Calculated properties

- AgNiPt6 (space group P4/mmm, tetragonal): DFT-r2SCAN mean atoms-in-molecules (AIM) basin volume for Ni 9.8 Å3, mean atoms-in-molecules (AIM) basin volume for Pt 16.1 Å3, mean atoms-in-molecules (AIM) basin volume for Ag 13.3 Å3
- Ag2BaSb2 (space group P4/nmm, tetragonal): r²SCAN+rVV10 mean atoms-in-molecules (AIM) basin volume for Ba 27.7 Å3, mean atoms-in-molecules (AIM) basin volume for Ag 22.4 Å3, mean atoms-in-molecules (AIM) basin volume for Sb 30.7 Å3
- In4Y3Zr (space group P4/mmm, tetragonal): DFT-r2SCAN mean atoms-in-molecules (AIM) basin volume for Y 18.4 Å3, mean atoms-in-molecules (AIM) basin volume for Zr 19.6 Å3, mean atoms-in-molecules (AIM) basin volume for In 32.1 Å3
- Y8SiTe4S3 (space group R-3m): r²SCAN+rVV10 mean atoms-in-molecules (AIM) basin volume for Y 16.3 Å3, mean atoms-in-molecules (AIM) basin volume for Si 33.5 Å3, mean atoms-in-molecules (AIM) basin volume for Te 39.1 Å3, mean atoms-in-molecules (AIM) basin volume for S 28.3 Å3
- Al3Fe2Rh (space group P4/mmm, tetragonal): DFT-r2SCAN mean atoms-in-molecules (AIM) basin volume for Fe 17.6 Å3, mean atoms-in-molecules (AIM) basin volume for Rh 21.7 Å3, mean atoms-in-molecules (AIM) basin volume for Al 6.7 Å3
- Cu3GeLa2 (space group Fmmm, orthorhombic): DFT-r2SCAN mean atoms-in-molecules (AIM) basin volume for La 22.8 Å3, mean atoms-in-molecules (AIM) basin volume for Cu 19.4 Å3, mean atoms-in-molecules (AIM) basin volume for Ge 25.3 Å3
- Ag2AuCuF6 (space group P-1, triclinic): DFT-r2SCAN mean atoms-in-molecules (AIM) basin volume for Ag 18.1 Å3, mean atoms-in-molecules (AIM) basin volume for Cu 8.7 Å3, mean atoms-in-molecules (AIM) basin volume for Au 17.8 Å3, mean atoms-in-molecules (AIM) basin volume for F 12.2 Å3
- InPdSc4Zn2 (space group R-3m, rhombohedral): DFT-r2SCAN mean atoms-in-molecules (AIM) basin volume for Sc 12.1 Å3, mean atoms-in-molecules (AIM) basin volume for Pd 29.1 Å3, mean atoms-in-molecules (AIM) basin volume for Zn 23.4 Å3, mean atoms-in-molecules (AIM) basin volume for In 30.1 Å3